DFT results

PtPdEuAs2 in P4/nmm, (001) biaxial strain, ε = -3% / SevenNet-0 (machine-learned potential) / volume: 19.7 Å³ per atom